Calculated properties

1. TeS2O8 (P-1): r2SCAN+rVV10 net spin moment 0.00 μ_B/atom
2. MgHg2CdS4 (I-42m): r2SCAN+rVV10 net spin moment 0.00 μ_B/atom
3. Sc2Mo7Ni (P4/mmm): DFT (r2SCAN) ρ 8.47 g/cc, cohesive energy 5.29 eV per atom, N(EF) 0.44 per eV per atom
4. monoclinic HfMo2O8 (C2/c): hybrid DFT (HSE06) enthalpy of formation -2.36 eV per atom
5. LaAgO2 (P63/mmc): DFT (r2SCAN) fully quasi-harmonic mean linear thermal expansivity at T = 300 K computed with r2SCAN 3.2 ppm/K, proportion of the positive part of the thermal expansion coefficient α at 300 K cancelled by phonons with Grüneisen parameter γ < 0, from the r2SCAN functional 52 %
6. Fe3Co9Si4 (Cmmm): DFT (r2SCAN) ρ 7.77 g/cc, ΔE vs. competing phases -3 meV/atom, cohesive energy 5.08 eV per atom, N(EF) 0.17 per eV per atom
7. Sr4Sb2Te (100) (I-42d): r2SCAN+rVV10 (remark: may be polar) surface energy per unit area 0.86 J m-2
8. L12 ZrPt3 (211) (Pm-3m): r2SCAN+rVV10 vacuum work function 4.82 eV
9. RbInTe2 (I4/mcm): r2SCAN+rVV10 bulk elastic modulus 21 GPa
10. Na2BaPdV2O8 (P-1): r2SCAN+rVV10 enthalpy of formation -2.42 eV per atom
11. HfNb3O6 (3-1-21) (R-3): DFT (r2SCAN) surface energy per unit area 1.30 J m-2
12. Cu9Cd3SnSb3S13 (R3): hybrid DFT (HSE06) enthalpy of formation -0.43 eV per atom
13. TiVO3 (R-3): r2SCAN+U calculated optical absorption edge minus bandgap 0.20 eV, 589 nm birefringence 1.290, refractive index at 589 nm 1.84
14. Sc3InO6 (Ibca): DFT (r2SCAN) ρ 4.70 g/cc, ΔE vs. competing phases 26 meV/atom, cohesive energy 6.48 eV per atom
15. Pt2Au4Ga (I4/mmm): phonons alone in r2SCAN, at 300 K mean free path of conduction electrons at 300 K with the r2SCAN meta-GGA 25.1 nm
16. NaCuO (I4/mmm): r2SCAN+U enthalpy of formation -1.16 eV per atom
17. KBeInSiS4 (C2): an independent-particle absorption spectrum (r2SCAN, shifted to HSE06's gap) calculated optical absorption edge minus bandgap 0.27 eV, 589 nm birefringence 0.132, refractive index at 589 nm 2.35
18. AuAlGeTe4 (I-4), temperature: 600, bands: hse06, carriers: holes, doping: 19: AMSET without the carriers' screening of phonons (r2SCAN's bands fitted to HSE06's, with spin-orbit coupling) AMSET hole drift mobility at T = 600 K 78 cm2/V·s, AMSET hole mobility along the second-best axis at 600 K 82 cm2/V·s, POP share of the total hole scattering rate at 600 K (pure crystal) 88 %, inverse hole lifetime due to polar phonons in the impurity-free crystal at 600 K 39.0 per ps, AMSET-calculated mobility at 600 K for a hole concentration of 10¹⁹ cm⁻³ 55 cm2/V·s, σ (p = 10¹⁹ cm⁻³, 600 K, AMSET) 88 S/cm
19. Ti3Ni2Sn3 (P3m1): r2SCAN+rVV10 enthalpy of formation -0.43 eV per atom
20. Al4As2S3 (Pca21): hybrid DFT (HSE06) calculated band gap Eg 3.31 eV
21. Cu9Al3Si (P-43m): DFT (r2SCAN) V/N 12.3 Å³/atom
22. Mg2TeI2 (R3m): HSE06+D3 enthalpy of formation -1.13 eV per atom
23. Sr4ZnSi7 (P3m1): DFT (r2SCAN) modulus of rigidity (G) 38 GPa, elastic modulus 93 GPa
24. La2BeGeO6 (C2): hybrid DFT (HSE06) calculated minimum direct energy gap 5.79 eV
25. SrRh2Al4Si2 (P4/mmm): DFT (r2SCAN) net spin moment 0.00 μ_B/atom
26. BaPtH3 (C2/c): r2SCAN+rVV10 net spin moment 0.00 μ_B/atom
27. Rb2TlP7 (Cc): r2SCAN+rVV10 V/N 28.4 Å³/atom
28. BaW6O12 (R-3), temperature: 300, mass of: Ba, mass: 24.3: Boltzmann equation in r2SCAN, with Ba's mass set to 24.3 relative coherence contribution to the lattice thermal conductivity at 300 K (BTE, r2SCAN, one element's mass changed) 3.74 %, four-phonon scattering fraction for heat-carrying modes at 300 K from the Boltzmann transport equation with r2SCAN and an altered atomic mass for one element 3.2 %, phonon MFP at 50% κL accumulation at 300 K from the r2SCAN BTE with the atomic mass of one element modified 75.0 nm, a-axis lattice thermal conductivity κ_lat at 300 K with mass substitution on one element (r2SCAN, phonon BTE) 4.93 W m⁻¹ K⁻¹, b-axis lattice thermal conductivity at 300 K (BTE, r2SCAN) with the atomic mass of one element changed 4.93 W m⁻¹ K⁻¹, r²SCAN Boltzmann transport lattice thermal conductivity κ_lat along c at 300 K with an artificial mass for one element 7.29 W m⁻¹ K⁻¹
29. hexagonal ZnS: r2SCAN+rVV10 with the gap of HSE06, with independent particles maximum principal long-wavelength index of refraction 2.30, effective single-oscillator energy 7.3 eV
30. ZnAl3GeN5 (P2221): DD-r2SCANH with spin-orbit coupling calculated band gap Eg 4.55 eV
31. Mn3Fe3GaSiB (P-6): DFT (r2SCAN) maximum atomic magnetic moment μ_max 3.01 μ_B, volume magnetization μ0M 1.74 T, magnitude of the spin polarisation of the Fermi-level density of states 27 %, energy by which FM order is favored over the best competing order 31 meV per magnetic atom
32. CsInSb4 (Fdd2): DFT (r2SCAN) net spin moment 0.00 μ_B/atom